Task: estimate the r2SCAN with the RPA's correction result for a neutral Mn vacancy in half-Heusler MnPtSn (F-43m).
Answer: energy of a vacancy of Mn with the RPA's correction 2.00 eV